When a (110)-oriented Ruddlesden-Popper RuBa2O4 surface (terminated by half a layer of O, with Ba2RuO2 beneath) is calculated with r²SCAN, the γ_surf is 0.85 J m-2.
We ran r²SCAN on the (10-10) surface of ErZnAl (P63/mmc) (ending in ZnAl over 2 Er) and found that its γ_surf is 1.71 J m-2.
We ran r2SCAN+rVV10 with HSE06 band edges on aluminum-site magnesium in monoclinic Al2Ag2Te3S (C2) (in the growth that favours it most) and found that its charge-state 0 formation energy (EF at the VB maximum) is 1.51 eV and its charge-state -1 formation energy (EF at the VB maximum) is 1.59 eV.
When a (001)-oriented CrB-type SrSi surface (Cmcm) (terminated by half a layer of SrSi, with SrSi beneath) is calculated with r²SCAN, the E_vac − EF is 2.79 eV.